We ran GGA-PBEsol on an O vacancy in a stack of orthorhombic Hf0.5Zr0.5O2 between TiN(111) electrodes (1.1 Å from the outermost atomic plane of the electrode at interface 1, coordinated by 3 Ti and 1 Zr, 6.3×10¹³ cm⁻²) (remark: one site in one model; the oxide holds a little charge at the Fermi level; only its sign was checked against measurements) and found that its shift of the electron barrier (positive if the effective work function rises) is -0.02 eV.
We ran GGA-PBEsol on O on N's site in a stack of amorphous ZrO₂ between TiN(001) electrodes with 5.2 more O per nm² (interface 1, electrode-side interfacial plane, coordination 5 Ti, 8.6×10^13 cm^-2) (remark: one site in one model; only its sign was checked against measurements) and found that its shift of the electron barrier (positive if the effective work function rises) is -0.03 eV.
We ran HSE on interstitial H in a stack of monoclinic HfO2(010) between W(110) electrodes with 5.6 more O per nm² (3.3 Å deep in the electrode from interface 1, areal density 9.4×10¹³ cm⁻²) (remark: one site in one model; only its sign was checked against measurements) and found that its shift of the electron barrier (positive if the effective work function rises) is 0.00 eV.
When C on O's site in a stack of amorphous HfO2 between TiN(001) electrodes with 5.2 more O per nm² (in the electrode's outer plane at interface 1, at a site bonded to 1 Hf + 1 Ti, 8.6×10¹³ per cm²) is calculated with HSE (remark: one site in one model; the defect moves or rebonds away from this site; includes a wider rearrangement of the stack; only its sign was checked against measurements), the shift of the electron barrier (positive if the effective work function rises) is -0.15 eV.
We ran HSE on F substituting for O in a stack of amorphous Al₂O₃ sandwiched between TaN(001) electrodes, with 4.8 nm⁻² of excess O (2.1 Å from the outermost atomic plane of the electrode at interface 1, coordinated by 2 Al and 1 Ta, 8.0×10¹³ cm⁻²) (remark: one site in one model; only its sign was checked against measurements) and found that its shift of the electron barrier (positive if the effective work function rises) is -0.17 eV.
We ran LAK on interstitial-type C defect in an electrode/dielectric/electrode stack of Mo(110) and amorphous Al₂O₃ (1.3 Å from the outermost atomic plane of the electrode at interface 1, 8.9×10¹³ cm⁻²) (remark: one site in one model; includes a wider rearrangement of the stack; another form of the defect shifts it differently; only its sign was checked against measurements) and found that its shift of the electron barrier (positive if the effective work function rises) is -0.25 eV.
When Cl on O's site in a stack of monoclinic HfO₂(001) between TaN(001) electrodes (2.2 Å from the outermost atomic plane of the electrode at interface 1, coordinated by 2 Hf and 1 Ta, 7.5×10¹³ cm⁻²) is calculated with r²SCAN (remark: one site in one model; only its sign was checked against measurements), the shift of the electron barrier (positive if the effective work function rises) is -0.27 eV.
We ran HSE on F_O in the Ti₃AlC(001)/a-HfO₂/Ti₃AlC(001) stack (1.8 Å from the outermost atomic plane of the electrode at interface 1, coordinated by 1 Al and 2 Hf, 7.2×10¹³ cm⁻²) (remark: one site in one model; includes a wider rearrangement of the stack; run without spin; only its sign was checked against measurements) and found that its shift of the electron barrier (positive if the effective work function rises) is -0.09 eV.
We ran GGA-PBEsol on F at O's lattice site in an m-HfO₂(010) stack between Pt(111) electrodes (2.4 Å from the outermost atomic plane of the electrode at interface 1, coordinated by 2 Hf and 1 Pt, 9.4×10¹³ cm⁻²) (remark: one site in one model; only its sign was checked against measurements) and found that its shift of the electron barrier (positive if the effective work function rises) is -0.12 eV.
We ran r²SCAN on interstitial F in a stack of orthorhombic Hf0.5Zr0.5O2 between W(001) electrodes with 6.0 more O per nm² (2.5 Å from the outermost atomic plane of the electrode at interface 1, 7.5×10¹³ cm⁻²) (remark: one site in one model; the defect moves or rebonds away from this site; includes a wider rearrangement of the stack; only its sign was checked against measurements) and found that its shift of the electron barrier (positive if the effective work function rises) is 0.17 eV.
We ran GGA-PBEsol on interstitial O in a stack of amorphous Ta2O5 between TiN(001) electrodes (2.2 Å inside the electrode from interface 1, 8.6×10¹³ per cm²) (remark: one site in one model; the defect moves or rebonds away from this site; the oxide holds a little charge at the Fermi level; only its sign was checked against measurements) and found that its shift of the electron barrier (positive if the effective work function rises) is -0.03 eV.
We ran LAK on O_i in an amorphous-SiO₂ stack bounded by Mo(110) electrodes, with 1.8 more O atoms per nm² (3.3 Å deep in the electrode from interface 1, areal density 8.9×10¹³ cm⁻²) (remark: one site in one model; includes a wider rearrangement of the stack; only its sign was checked against measurements) and found that its shift of the electron barrier (positive if the effective work function rises) is -0.06 eV.
We ran HSE on O_i defect in a TaN(001)/a-SiO₂/TaN(001) capacitor stack with an added O areal density of 4.0 nm⁻² (3.3 Å deep in the electrode from interface 1, areal density 8.0×10¹³ cm⁻²) (remark: one site in one model; only its sign was checked against measurements) and found that its shift of the electron barrier (positive if the effective work function rises) is -0.42 eV.